First-principles data

Ba4P2IBr (P2/m) by r²SCAN → mean bond length between the I site and its 6 nearest neighbours 3.645 Å
Ba4AsSe2I (P2/m) by HSE06 → mean bond length between the I site and its 6 nearest neighbours 3.530 Å
K5AuI4 (C2/m) by r²SCAN → mean bond length between the I site and its 6 nearest neighbours 3.529 Å